{"compound": "CaO bulk phase", "space_group": "Fm-3m", "system": "etch reaction CaO(s) + 2 HCl(g) + 2 NH3(g) → CaCl2(NH3)2(g) + H2O(g)", "method": "r2SCAN+rVV10", "total reaction energy per atom removed [eV]": -1.13}
{"compound": "amorphous gallium-zinc oxide (2:1 Ga:Zn)", "system": "Ga atom (bonded to 6 O; 3.76 Å from the defect) at an O vacancy (charge +2; the missing O was bonded to 2 Ga and 2 Zn; nearest metals Ga at 2.2 Å, Zn at 2.4 Å, Ga at 2.4 Å, Zn at 2.7 Å and Zn at 2.8 Å)", "method": "r2SCAN meta-GGA", "remark": "such values missed their lab check; a learned potential made the glass", "⁷¹Ga quadrupolar coupling constant C_Q [MHz]": 13.0, "EFG tensor asymmetry": 0.74}
{"compound": "rutile cell of 16 TiO2 formula units with 1 Ti replaced with Ga and 1 Li inserted interstitially", "system": "stress-free Cm structure, most stable atomic arrangement found, ideal rutile cell setting (a ≤ b)", "method": "r2SCAN+rVV10", "remark": "not checked against measurements; the rutile cell can't hold a distortion that may lower it; undoped rutile TiO2 comes out much too soft; includes local shifts around the defects", "average Ti polar off-centering along a [Å]": 0.005, "avg. Ti polar shift ∥ b [Å]": 0.001, "average Ti polar off-centering along c [Å]": 0.000, "ionic polarization calculated from formal charges [μC/cm²]": 0.9}
{"compound": "hydroxylated (001) surface of anatase TiO2 with 4.7 terminal OH groups per nm²", "system": "C atom (in C9H24N3Ti; bonded to 3 H and N; one of 3 alike) of the adsorbed product of the step O-H* + Ti(NEtMe)4 → O-Ti(NEtMe)3* + HNEtMe, at a coverage of 0.78/nm²", "method": "HSE06 ΔSCF on r2SCAN+rVV10 geometries", "remark": "its lab check passed, but had no case like this; the real surface's full reconstruction is left out; the product may have lower forms", "binding energy E_b of the carbon 1s level with respect to the vacuum level of the surface without adsorbates (calibrated to one measured line) [eV]": 290.46}
{"compound": "bilayer of GaSe-type GaInTe2 (Te-Ga-In-Te from the bottom) in AbbA CaaC stacking", "system": "site order: bottom to top, uppercase = anion", "method": "rev-vdW-DF2", "remark": "not checked against measurements", "vacuum-aligned VBM (upper-side vacuum) [eV]": -5.243, "CBM vs. vacuum (top surface) [eV]": -4.473}
{"compound": "reaction Hf(NH3)Cp2* → HfCp2* + NH3* on Hf/N-terminated HfN(100)", "method": "harmonic transition-state theory on optB88-vdW//rev-vdW-DF2", "remark": "the same calculation in rev-vdW-DF2 missed its lab check on barriers; the saddle has no imaginary mode on a rigid slab", "log10 of the rate constant of the forward reaction in s⁻¹ at 200 °C": 10.7, "log10 of the rate constant of the forward reaction in s⁻¹ at 300 °C": 11.1, "log10 of the rate constant of the forward reaction in s⁻¹ at 400 °C": 11.3, "log10 of the reverse rate coefficient in s⁻¹ per surface site at 300 °C, for unit coverages of the reacting species": 6.9}
{"compound": "an O vacancy with added F near the interface of Al2O3 on GaN(0001)", "system": "1.1 Å into the amorphous Al2O3 from interface 2, the N face, (000-1), of GaN against Al2O3", "method": "r2SCAN meta-GGA", "remark": "one site in one model; the defect moves or rebonds away from this site; not checked against measurements", "energy gain on capture of a neutral F atom from vacuum (Fermi level at the centre of the GaN gap, positive if exothermic) [eV]": 6.75, "energy cost of removing the bound F as a free atom with E_F at the conduction band edge of GaN [eV]": 5.57}
{"compound": "F-doped amorphous Ga-Zn-O (one F_O, Ga:Zn = 1:2)", "system": "at the oxygen site with four zinc nearest neighbours at 1.90, 1.92, 1.95 and 2.04 Å prior to defect formation", "method": "DD-PBE0", "remark": "a learned potential made the glass; not checked against measurements; one site in one model", "Fermi level, counted upwards from the conduction band minimum, at which the ion takes two electrons and parts into a neutral O vacancy and a distant ion (charge +1) [eV]": -0.33}
{"compound": "amorphous In-Zn oxide (In:Zn = 1:2)", "system": "Zn atom (bonded to 4 O; 3.42 Å from the defect) at interstitial H (charge -1; as H on metal; nearest metals Zn at 1.6 Å, Zn at 1.9 Å, In at 2.2 Å, Zn at 3.0 Å and In at 3.4 Å)", "method": "LAK on r2SCAN geometries", "remark": "such values missed their lab check; a learned potential made the glass; usually not the lowest form at this charge", "QCC C_Q for Zn-67 [MHz]": 18.1}
{"compound": "V_O–N pair near the monoclinic HfO2(001)/amorphous SiO2 heterointerface", "system": "d = 0.7 Å from interface 1 into m-HfO2", "method": "TASK", "remark": "one site in one model; shallow levels aren't counted; includes a wider rearrangement of the stack; a more oxidized form may be more stable", "stable q for E_F = CBM of monoclinic HfO2 [e]": -1}
{"compound": "Co(CO)3(ads) → Co(CO)2(ads) + CO(ads) on CoSi2(111) (Si termination, Co precoverage 2.7 nm⁻²)", "system": "surface cell area 1.12 nm²", "method": "RPBE//rev-vdW-DF2", "remark": "this method puts whole depositions too far uphill; the program warned about an electronic state", "reaction energy with each species adsorbed separately [eV]": -0.29}
{"compound": "amorphous gallium-zinc oxide (5:1 Ga:Zn)", "system": "Ga atom (bonded to 4 O at 1.80 to 1.89 Å) (the highest in coupling of 3 such), melt-quench model no. 5, without defects", "method": "HSE06 on r2SCAN geometries", "remark": "such values missed their lab check; a learned potential made the glass", "⁷¹Ga quadrupolar coupling constant C_Q [MHz]": -14.2}
{"compound": "bare (0001)-oriented cobalt surface", "system": "C atom (in CH3; bonded to 3 H, and to 3 Co of the surface) of reacted ZnMe2 (split into CH3Zn (on Co) and CH3 (on Co)), at a coverage of 1.19/nm²", "method": "r2SCAN on r2SCAN+rVV10 geometries", "remark": "other products may be lower", "ground-state q_Bader(C) [e]": -0.47, "final-state partial charge on C from Bader analysis, including the charge of the core hole [e]": -1.24, "adsorbate Bader electron gain in the core-hole state (overstates charge transfer)": 0.65}
{"compound": "amorphous indium-zinc oxide (1:3 In:Zn)", "system": "O atom (bonded to 2 In and 2 Zn; 3.39 Å from the defect) at an O vacancy with one H 3.7 Å away (charge -1; as H on metal; the missing O was bonded to 4 Zn; the metals nearest to the vacant site are Zn at 1.3 Å, Zn at 1.7 Å, Zn at 1.7 Å, Zn at 2.8 Å and In at 3.3 Å)", "method": "HSE06 on r2SCAN geometries", "remark": "such values missed their lab check; a learned potential made the glass; it may ionize in a larger cell; metals trap two of the electrons, and in HSE06 such forms are almost never as stable as charge +1; includes a lasting rearrangement of the glass", "nuclear quadrupole coupling constant C_Q of ¹⁷O [MHz]": -1.48}
{"compound": "CoCp2 adsorbed on AlN(0001), with NH2 on three in four of the top Al atoms and NH3 on the rest", "system": "associative (non-dissociative) adsorption at 1.00 nm⁻²", "method": "r2SCAN+rVV10", "remark": "the slab has an unscreened polarization field", "deformation energy of the surface [eV]": 0.01, "E_def(adsorbate) [eV]": 0.00, "adsorbate-slab interaction energy, excluding deformation energies [eV]": -0.50, "dispersion component of the adsorption energy from the nonlocal correlation functional [eV]": -0.37}
{"compound": "hydroxylated α-cristobalite SiO2(101) (single silanols, 4.9 OH/nm²)", "system": "N atom (in a molecule with no bond to the surface; bonded to H and 2 C; accepting an H bond from O, donating an H bond to O) of intact adsorbed HNEtMe, at a coverage of 0.61/nm²", "method": "r2SCAN on r2SCAN+rVV10 geometries", "remark": "at best metastable, as a reacted form is lower", "ground-state q_Bader(N) [e]": -1.16, "final-state partial charge on N from Bader analysis, including the charge of the core hole [e]": -1.16, "adsorbate Bader electron gain in the core-hole state (overstates charge transfer)": 0.15}